## ZnO2 (zinc peroxide) [Pa-3]
r²SCAN shifted to the HSE06 gap results
absorption threshold for vertical transitions at α = 10 μm⁻¹: 4.87 eV
coefficient of direct absorption for 589 nm light: 0.00 per μm
limiting efficiency of a 0.5-micrometre-thick solar cell based on the direct absorption spectrum: 0.0 %

## Y4Si2O7S3 [I41/amd]
r2SCAN results
density: 4.43 g/cm^3
experiment: Y4Si2O7S3 (phase not stated): density = 4.451 g/cm³ (100 K, X-ray density)

## Ni5Pt [P-62m]
r2SCAN results
local magnetic moment on Pt: 0.38 Bohr magnetons

## InCuLa2S5 [Cmc21]
r2SCAN results
5d-projected electron count per La site in the occupied bands: 1.7
4f-projected electron count per La site in the occupied bands: 0.2
centroid of the occupied La 4f PDOS (E_VBM = 0): -2.38 eV
3d-projected electron count per Cu site in the occupied bands: 9.7
centroid of the occupied Cu 3d PDOS (E_VBM = 0): -1.94 eV
5s-projected electron count per In site in the occupied bands: 0.9

## RuZn2Cl8 [P-1]
r²SCAN+rVV10 shifted to the HSE06 gap results
long-wavelength limit of the optical refractive index n_∞: 2.17
high-frequency dielectric constant: 4.70
refractive index at a wavelength of 589 nm: 1.59
long-wavelength Δn: 0.309
birefringence (λ = 589 nm): 1.929
absorption threshold for vertical transitions at α = 1 μm⁻¹: 1.85 eV

## La5Ni2In [I4/mcm]
r2SCAN results
Ni–Ni nearest-neighbor distance: 2.80 Å
distance between the nearest lanthanum and nickel atoms: 2.95 Å
distance between the nearest lanthanum and indium atoms: 3.45 Å

## RbNTeO3F4 [P-1]
r²SCAN + spin-orbit coupling results
hole-band spin splitting: 0.00 meV
valence-band spin-splitting constant: 0.00 eV Å
SOC-induced conduction-band spin splitting: 0.00 meV
spin-splitting coefficient α_CB: 0.00 eV Å

## Al20V2U [Fd-3m]
r2SCAN results
density: 3.94 g/cm^3

## VFeRu3 [P-1]
r2SCAN results
ρ × λ (worst axis): 21.9 ×10⁻¹⁶ Ω m²

## InDy2Ge2 [P4/mbm]
r2SCAN results
ε_1 at 633 nm: -0.12
absorptive part ε_2 of the complex permittivity for 633 nm light: 28

## Eu7Cl2F12 [P-6]
r2SCAN results
spontaneous magnetization: 1.70 T

## Pd2SrSbAs [I4/mmm]
r2SCAN results
bulk modulus: 87 GPa

## Zn5Mn [Cmmm]
r2SCAN results
magnetic moment: 0.00 μB/atom

## NbRhSr4O8 [Cmmm]
r2SCAN results
a-axis hole effective mass: 1.3 m_0
c-axis hole effective mass: 1.3 m_0
b-axis hole mass m_h,b: 48 m_0

## Al3Mg2Si2 [C2/m]
r2SCAN results
imaginary part of the interband dielectric function at 3 eV: 22
imaginary part of the interband dielectric function at 5 eV: 4.2

## Rh5W [Cmmm]
r2SCAN results
avg. Bader vol. (W): 12.7 Å3
avg. Bader vol. (Rh): 14.3 Å3